When Al3BAs4 in #215 is calculated with PET-OMAD-S (machine-learned potential), the mixing enthalpy with respect to F-43m AlAs and F-43m BAs is 124.0 meV per atom. When AlBAs2 in #115 is calculated with DFT (PBE) (remark: doubtful: the cell and its end members may not have kept one structure), the mixing enthalpy with respect to F-43m AlAs and F-43m BAs is 219.6 meV per atom. When AlB3As4 in P-43m is calculated with DFT (PBE) (remark: doubtful: it includes the strain energy of another functional's geometry), the mixing enthalpy with respect to F-43m AlAs and F-43m BAs is 205.8 meV per atom.